DFT results

compound	space group	case	functional	remark	result
NbVMo2(110) surface	#225	6.6 Å thick	HSE	-	work function 4.7 eV
Ag3SbF12	#2	substitutional Cl on the F site (Cl_F) (site 2 of 6), sublattice concentration 1/24	r²SCAN	-	lattice constant a 5.430 Å; lattice constant b 5.757 Å; lattice constant c 7.995 Å; mean distance from the doped site to its 2 nearest neighbours 2.317 Å; change in volume per atom 3.552 %
NiAs-type ScTe	P63/mmc	-	r2SCAN+SOC	-	density of states within about 0.2 eV of the Fermi level 0.714 states/eV per atom; mean Fermi velocity 3.608 10⁵ m/s
NiBiSe	P213	(001) surface, 9.2 Å film	HISS	doubtful: it includes the strain energy of another functional's geometry	surface energy 0.4 J/m2
MoNiCu	#187	neutral vacant Ni site (Va_Ni), 36-atom cell, chemical potentials of the pure elements	LDA	doubtful: it includes the strain energy of another functional's geometry	formation energy 2.5 eV
CuBiSF2	#63	-	GGA-PBEsol	-	mean electron effective mass 0.41 m_e
VCoPt14	P4/mmm	-	GGA-PBEsol	-	density of states within about 0.4 eV of the Fermi level 1.234 states/eV per atom; spin polarisation near the Fermi level -8.95 %; largest spin moment on one atom 2.046 μB
Ta4Mo3Ir	Pmmm	-	TPSS	-	density of states within about 0.4 eV of the Fermi level 0.553 states/eV per atom
Hf4S4SeTe3	#156	substitutional Y on the Hf site (Y_Hf) (next to 3 S and 3 Se), sublattice concentration 1/12	r2SCAN+D3(BJ)	-	substitution energy -0.6 eV
TaPt5(010) surface	#12	7.8 Å thick	EAM (force field)	-	surface energy 2.0 J/m2
Fe3Co2Ni5	P3m1	-	LDA	doubtful: it includes the strain energy of another functional's geometry	formation energy 0.0 eV/atom
CdGaAsS(11-20) surface	#160	12.1 Å thick	HSE	-	ionization energy 5.8 eV
Ta5Nb2C7	R-3m	B substituting for C (site 2 of 4), 4.76% B	HSE	-	density of states within about 0.4 eV of the Fermi level 0.268 states/eV per atom
Nb6VPd(100) surface	#139	9.1 Å thick	GGA-PBEsol	-	surface energy 2.3 J/m2
ZnAlAsS	R3m	-	r²SCAN	-	formation energy -0.8 eV/atom
HgNO3I	#62	2D slab, 1 monolayer	r2SCAN+D3(BJ)	doubtful	hole mass (harmonic mean over directions) 2.298 m_e